Calculated properties

With DFT-r2SCAN, we obtain for ScCuAu2 (space group Pmmn, no. 59) a bulk modulus of 130 GPa. Calculations on ErCuGe (space group P63mc) with DFT-r2SCAN yield a Ge quadrupolar coupling constant C_Q (absolute value) of 19.3 MHz and a position of the highest-frequency peak in the germanium NQR spectrum of 3.22 MHz. With DFT-r2SCAN, we obtain for Ti2NiPdSn2 (space group Pm, no. 6) an electron effective mass m* along a direction tilted 16° from the reciprocal axis a* of 0.70 mₑ, a conduction-band effective mass along b of 1.1 mₑ and an electron effective mass at 16° from the c axis of 1.2 mₑ. Calculations on Zr5Ga2Sn2 (space group Cmce, no. 64) with DFT-r2SCAN yield a plasma frequency of 2.33 eV, a √⟨v_F²⟩ of 2.52 ×10⁵ m/s, a ρ_0λ product of 24.9 ×10⁻¹⁶ Ω m², a minimum plasma energy ħω_p of 1.46 eV, an ω_p,max of 2.86 eV and an electrical resistivity times electron mean free path (ρ·λ) for transport along the best axis of 17.2 ×10⁻¹⁶ Ω m².